Compound & Space group & Case & Theory & Remark & Result \\
\hline
WMo3N2 & P-4m2 & neutral W vacancy, 24-atom cell & DFT (r2SCAN) & - & density of states within about 0.4 eV of the Fermi energy 0.532 states/eV per atom \\
VPtGa & I4mm & neutral Pt vacancy, 27-atom cell & DFT (LDA) & - & density of states within about 0.4 eV of the Fermi energy 0.758 states/eV per atom \\
TiPo & #194 & hafnium at the titanium position, 5.56% Hf doping & DFT-PBEsol & doubtful: the cells may differ in a second way, such as a distortion that only some of them made, so their differences needn't come from the stated change & density of states within about 0.4 eV of the Fermi energy 0.918 states/eV per atom \\
intermetallic FeRhNi2 & #139 & neutral nickel-on-iron antisite, supercell size: 36 atoms & DFT-PBEsol & - & density of states within about 0.4 eV of the Fermi energy 1.139 states/eV per atom; degree of spin polarisation around EF -24.76 %; total spin magnetic moment of the cell 41.75 μ_B; maximum atom-resolved spin moment 2.888 μ_B \\
intermetallic NbIr3Al2 & #123 & - & DFT-PBEsol & - & density of states within about 0.4 eV of the Fermi energy 0.330 states/eV per atom \\
intermetallic ZrPdNiSn & #216 & hafnium at the zirconium position, 1 out of 8 & DFT-PBEsol & - & density of states within about 0.4 eV of the Fermi energy 0.509 states/eV per atom \\
TiMoCN & P-3m1 & neutral Ti vacancy (next to 6 C), 32-atom cell & DFT (LDA) & - & density of states within about 0.4 eV of the Fermi energy 0.382 states/eV per atom \\
intermetallic Sc4CoZnGa2 & #166 & silver at the zinc position, 1 out of 4 & DFT-PBEsol & - & density of states within about 0.4 eV of the Fermi energy 0.592 states/eV per atom; degree of spin polarisation around EF 2.72 %; total spin magnetic moment of the cell 2.085 μ_B; maximum atom-resolved spin moment 0.923 μ_B \\